Simulation summary

1. SiH$_3$CH$_3$* -> SiH$_2$CH$_3$* + H* on IrSi(011) with Si termination, in the b < a < c setting: harmonic transition-state theory on r2SCAN+rVV10//rev-vdW-DF2 (remark: the same calculation in rev-vdW-DF2 missed its lab check on barriers; the saddle has no imaginary mode on a rigid slab; it probably has a faster way to split; the saddle is mainly another motion than the bond's breaking) log10 of the forward rate constant in s⁻¹ (200 °C) 11.7, log10 of the forward rate constant in s⁻¹ (300 °C) 11.8, log10 of the forward rate constant in s⁻¹ (400 °C) 11.9, log10 of the backward rate constant in s⁻¹ (300 °C, per site at unit coverages) -3.4, log10 of the reaction probability per collision from the gas (300 °C) -0.1